First-principles data

formula & space group & case & method & density of states N(E) averaged over approximately EF ± 0.2 eV [states/eV per atom] \\
\hline
Pd6SbTe2 & I4mm & under an applied pressure of 10 GPa & r²SCAN+rVV10 & 0.532 \\
NiAuPt2Sc4 & R-3m & under an applied pressure of 8 GPa & GGA-PBEsol & 0.648 \\